DFT results

Task: estimate the r2SCAN result for Sc3HfN4 (space group I4/mmm).
Answer: shear modulus 183 GPa and Young's modulus of elasticity 434 GPa

Task: estimate the r2SCAN result for RuPt5 (space group P4/mmm).
Answer: shear modulus 89 GPa and Young's modulus of elasticity 242 GPa

Task: estimate the r2SCAN result for BaSn7S8 (space group Cm).
Answer: shear modulus 16 GPa and Young's modulus of elasticity 40 GPa

Task: estimate the r²SCAN+rVV10 result for Ti4V2O13 (space group C2/c).
Answer: shear modulus 96 GPa and Young's modulus of elasticity 244 GPa